gamma-indium monoselenide (R3m) by r²SCAN+rVV10 → largest principal value of the r2SCAN BTE lattice thermal conductivity tensor at 300 K 11.44 W/(m·K)
SrAu2S2 (I41/amd) by r2SCAN meta-GGA → largest principal value of the r2SCAN BTE lattice thermal conductivity tensor at 300 K 1.92 W/(m·K)